When the saddle-point configuration for an inward N hop at the Pt(111) surface (most weakly bound N adatom at a coverage of 4.2 atoms/nm² (2 per cell), the rest remaining adsorbed, between its most stable surface site and its most stable subsurface site within 2.15 Å of the surface) is calculated with rev-vdW-DF2, the frequency ν of the softer of the two N vibrations perpendicular to the diffusion path, host held fixed is 724 cm⁻¹ and the higher of the two N vibrational frequencies perpendicular to the path (host atoms fixed) is 727 cm⁻¹.
We ran RPBE//r2SCAN+rVV10 on the etch step *AlBr + *Br → AlBr2(g) (the Al is an adatom, and takes Br from the terrace) on Al(111) with 0.9 Br per nm² on its terrace (1.10 nm² cell) (remark: not checked against measurements; the saddle may be that of another motion) and found that its forward activation energy is 0.06 eV and its reverse activation barrier relative to the adsorbed products is 0.30 eV.
We ran ωB97M-V/C-PCM//B3LYP-D4 on Si–Si bond oxidation in Si(SiH3)3-SiH3 (Si cluster model) by aqueous HO2⁻ (3 more waters included explicitly, 1 mol dm⁻³ etchant, oxidation proceeds stepwise) (remark: this method missed its lab check) and found that its G_rel of the 1st TS (forming Si–O bond, 25 °C, zero at separated reactants) is 31.7 kJ mol⁻¹, its Gibbs free energy change from the isolated reactants to the first intermediate, in which the bond remains intact, at 25 °C is 12.6 kJ mol⁻¹, its G(TS2) − G(separated reactants) for the Si–Si bond-breaking step at 25 °C is 24.9 kJ mol⁻¹, its Gibbs free energy of the second intermediate (bond cleaved, nothing in its place) relative to the separated reactants at 25 °C is -0.5 kJ mol⁻¹, its Gibbs energy of the third transition state relative to the separated reactants (Si-O forms, O-O breaks and H transfer, 25 °C) is 31.0 kJ/mol and its ΔG of the product complex vs. separated reactants (25 °C) is -477.7 kJ mol⁻¹.
We ran DFT-HSE06 on Se-site Cu in free-standing 2H-WSe2 single layer (remark: such sites, shapes and spins missed their lab check) and found that its total spin magnetization for charge state +1 is 0.0 μB, its separation between the Cu atom and its closest neighbour, W, for q = +1 is 2.65 Å, its q_Bader(Cu), charge state +1 is 0.08 e, its total spin magnetization for charge state 0 is 1 μB, its separation between the Cu atom and its closest neighbour, W, for q = 0 is 2.62 Å and its q_Bader(Cu), charge state 0 is 0.05 e.
We ran DFT-PBEsol on nickel atoms randomly occupying silicon lattice sites in Ni2Si (Pnma) (3.1 defects per 100 lattice sites, i.e. 9% of the Si sublattice) and found that its typical spacing from one silicon atom to the closest other silicon atom is 3.10 Å, its typical shortest Si–Ni distance for each Si atom is 2.28 Å and its typical spacing from one nickel atom to the closest other nickel atom is 2.49 Å.
We ran r2SCAN+rVV10 on r2SCAN geometries on (111) cleavage with Al replacing Rh atoms at the fracture plane in Rh (Fm-3m) (aluminum sheet concentration 4.0/nm², equivalent to 1 in every 4 primitive planar cells, neutral supercell, split at an interlayer distance of 2.19 Å) (remark: not checked against measurements) and found that its change in rigid work of separation per Al atom relative to the pure crystal is -0.14 eV, its ideal cleavage strength (rigid separation, estimated at the opening where the r2SCAN stress peaks) is 36.5 GPa and its relative change in maximum cleavage stress with respect to the pristine crystal, estimated at the separation where the r²SCAN traction peaks is -1.5 %.
When In_4 cluster supported on a MoS2 monolayer (lowest-lying isomer found, unreacted with the support) is calculated with rev-vdW-DF2 (remark: the same calculation in r2SCAN+rVV10 missed its lab check; a larger cell may hold a lower, longer shape), the binding energy per atom relative to isolated adatoms (positive = bound) is 0.44 eV, the energy to remove one atom from the cluster as an isolated adatom is 1.01 eV, the energy released per atom on forming the adsorbed cluster from free gas-phase atoms (positive if exothermic) is 1.73 eV and the E_2 + E_2 − EN (adsorbed clusters, N the total number of atoms) is 1.33 eV.
When the reaction La* + 3 Cl* + PMe3(g) → La vacancy + LaCl3(PMe3)(g) at a top La atom (originally bonded to 8 Cl) on LaCl3(10-10) slab (cell area 1.96 nm²) is calculated with HSE06-D3(BJ)//r2SCAN+rVV10 (remark: not checked against measurements), the overall reaction energy per removed atom is 3.76 eV.